First-principles data

PBEsol on HSE06 geometries gives the Zn-Ge pair (Zn_In–Ge_In) in bixbyite In2O3 (charge +1, spin 1/2, on the In site with 6 O at a mean 2.18 Å and the In site with 6 O at a mean 2.19 Å, about C1 symmetry, nucleus: In with 6 O at 2.16 to 2.26 Å, 2.26 Å from the atom with the most spin) (remark: a lower, rearranged state exists; the isotropic part lacks core polarization) an indium-115 isotropic HFC constant of -77.7 MHz and an anisotropic ¹¹⁵In hyperfine interaction constant b (A∥ = a + 2b) of 0.33 MHz.